Simulation summary

r2SCAN predicts that trigonal Al3 B1 N4 in P3m1 (remark: doubtful: it includes the strain energy of another functional's geometry) has a formation energy per atom of -1.36 eV/atom.
AM05 gives Mn3Ge in P63/mmc a formation energy per atom of -0.10 eV/atom.
r2SCAN gives orthorhombic C1 N1 Nb1 V1 in Pmm2 a formation energy per atom of -0.85 eV/atom.
PBEsol predicts that rhombohedral Al2 As1 P1 in R3m has a formation energy per atom of -0.50 eV/atom.
MACE-MPA-0 (machine-learned potential) gives monoclinic As3 Ga1 In2 in Cm a formation energy per atom of -0.26 eV/atom.
r2SCAN gives trigonal Mo1 Se8 Ta2 W1 in P3m1 (remark: doubtful: it includes the strain energy of another functional's geometry) a formation energy per atom of -0.76 eV/atom.
MACE-MPA-0 (machine-learned potential) predicts that trigonal magnesium tin nitride in P3m1 has a formation energy per atom of -0.30 eV/atom.
PBE+U predicts that tetragonal Fe1 Li2 Na1 O3 in P42/mnm has a formation energy per atom of -1.79 eV/atom.
MACE-MPA-0 (machine-learned potential) gives tetragonal Li4 N2 Pb1 in I41/amd a formation energy per atom of -0.16 eV/atom.
PBE gives orthorhombic Na2 O3 Ti1 in Immm (remark: doubtful: it includes the strain energy of another functional's geometry) a formation energy per atom of -2.27 eV/atom. Measurements on Na2 O3 Ti1 (phase not stated) find a formation enthalpy of -1591.2 kJ/mol (298 K).
MS2 predicts that monoclinic Se5 Te1 in C2 (C2-type order, 33% pairs of dissimilar atoms) (remark: doubtful: it includes the strain energy of another functional's geometry) has a formation energy per atom of 0.04 eV/atom.
SevenNet-l3i5 (machine-learned potential) predicts that hexagonal Pb1 S2 Zn1 in P-6m2 (remark: doubtful: it includes the strain energy of another functional's geometry) has a formation energy per atom of -0.45 eV/atom.
LDA predicts that V3Si in P63/mmc (remark: doubtful: it includes the strain energy of another functional's geometry) has a formation energy per atom of -0.27 eV/atom. Experimentally, V3Si (Pm-3n) has a formation enthalpy of -0.4 eV/atom (298 K).
rSCAN gives tetragonal Hf1 O6 Sn1 Sr2 in P4/mcc (remark: doubtful: it includes the strain energy of another functional's geometry) a formation energy per atom of -3.16 eV/atom.
AM05 gives trigonal Al1 As5 In4 N1 Sc1 in P3m1 (remark: doubtful: it includes the strain energy of another functional's geometry) a formation energy per atom of -0.23 eV/atom.
PBE predicts that rhombohedral Al2 Nb1 Ni4 Ti1 in R-3m has a formation energy per atom of -0.53 eV/atom.
PET-OMat-S+D3(BJ) (machine-learned potential) gives trigonal Ga8 S3 Se5 in P3m1 a formation energy per atom of -0.61 eV/atom.
PBE gives orthorhombic Co1 Ru3 Si8 in Cmmm a formation energy per atom of -0.31 eV/atom.
PET-MAD-S 1.6 (machine-learned potential) predicts that trigonal In3 N1 P1 Sb1 in P3m1 has a formation energy per atom of 0.02 eV/atom.
WC gives orthorhombic Ba2 Bi1 O6 Ta1 in Amm2 (remark: doubtful: it includes the strain energy of another functional's geometry) a formation energy per atom of -2.57 eV/atom.
PBE predicts that FeSi-type ruthenium monosilicide has a formation energy per atom of -0.63 eV/atom. Experimentally, RuSi (phase not stated) has a formation enthalpy of -84.098 kJ/mol, or -0.43581 eV/atom.
MACE-MPA-0 (machine-learned potential) predicts that hexagonal Ba1 Ir6 Si4 Zr1 in P6/mmm has a formation energy per atom of -0.62 eV/atom.
PBEsol predicts that orthorhombic Co1 Mn1 Ni6 in Pmm2 has a formation energy per atom of -0.02 eV/atom.
PBEsol predicts that Ga5AlP6 in C222 (remark: doubtful: it includes the strain energy of another functional's geometry) has a formation energy per atom of -0.46 eV/atom.